Calculated properties

At the r2SCAN level, GaAlSiO5 in P-1, No. 2 shows an energy gain upon hole self-trapping of 0.87 eV and a position of the hole polaron level relative to the valence band edge of 2.30 eV.